Fe2WMo5S8 in #1; HSE06 (remark: doubtful: it includes the strain energy of another functional's geometry); alloy formation enthalpy from the P-1 parent compounds Mo3FeS4 and W3FeS4: -5.483 meV/atom
Ta2Zr3C5, (100)-cut slab, approximately 14 Å thick, {211} in cubic notation, with aluminum replacing the outermost tantalum; r2SCAN; near-Fermi-level density of states (DOS, window half-width ≈ 0.2 eV): 0.343 states/eV per atom
Al4CoY2Ge2 in #139, (101)-oriented surface, 8.0 Å thick film; N12; near-Fermi-level density of states (DOS, window half-width ≈ 0.2 eV): 0.642 states/eV per atom
HfV6P4 in P-6m2; PBEsol+DMFT; largest long-lived d-shell local moment in the paramagnetic state: 0.315 μB; largest instantaneous d-electron local moment: 1.857 μB
Ga3InN3As in #8, C(N) center (next to 3 Ga and 1 In), 1 of 12 replaced; PBEsol; substitution energy E_sub: 1.80 eV
TaZr4Hf3N8 in #166, Pb(Zr) center (site 1 of 2), 1 of 8 replaced; OFR2; near-Fermi-level density of states (DOS, window half-width ≈ 0.4 eV): 0.349 states/eV per atom
GdVO4 in I41/amd, Zr substituting for V, 16.7% Zr; HSE06; computed largest energy gap near the Fermi level: 4.106 eV; computed ε(lowest unoccupied) − ε(highest occupied): 0.000 eV; total spin magnetic moment of the cell: 41 μB; largest on-site spin moment: 6.848 μB
antiperovskite SnCa3O in #221, P(Sn) center, 1 of 8 replaced; r2SCAN; unit-cell edge length a: 4.794 Å; doped-site bond distance d_avg, averaged over the 12 nearest neighbours: 3.375 Å; relative change in mean atomic volume: -1.506 %
InCu2 in #63, (001)-oriented surface, 6.4 Å thick film; PBEsol; vacuum work function: 4.46 eV
GaNiSc2 in #123; PBEsol; near-Fermi-level density of states (DOS, window half-width ≈ 0.2 eV): 0.598 states/eV per atom; mean Fermi speed: 3.743 10⁵ m/s; Hill-averaged shear modulus GH: 45.29 GPa; VRH-averaged elastic modulus E: 118.2 GPa; elastic stiffness constant C11: 149.0 GPa; elastic stiffness constant C12: 73.69 GPa
PtCoCa2N in #123, neutral V(Co) center, 30 atoms/cell; r2SCAN (remark: doubtful: the cells may be in different spin or electronic states, so their differences needn't come from the stated change); near-Fermi-level density of states (DOS, window half-width ≈ 0.4 eV): 0.307 states/eV per atom
Rh2PdSi2 in P4/mbm; PBEsol; wavenumber of the lowest-lying optical phonon at the Brillouin zone centre (negative if imaginary): 48.81 cm⁻¹
Lu2BiO2, (101) film, about 7 Å thick (on the ordered crystal's own axes); r2SCAN; near-Fermi-level density of states (DOS, window half-width ≈ 0.2 eV): 0.197 states/eV per atom
Nb4TiC4 in #87, B(C) center, 1 of 16 replaced; r2SCAN; near-Fermi-level density of states (DOS, window half-width ≈ 0.4 eV): 0.391 states/eV per atom
Pt2Ta2ZrSe10 in #156, neutral V(Ta) center (site 2 of 2), supercell size: 45 atoms, reference: pure elements; rVV10; defect formation enthalpy ΔHf: 2.28 eV
Al3InN4 in #38, neutral Al(In) center, 32 atoms/cell; LDA; computed largest energy gap near the Fermi level: 2.321 eV; computed ε(lowest unoccupied) − ε(highest occupied): 2.321 eV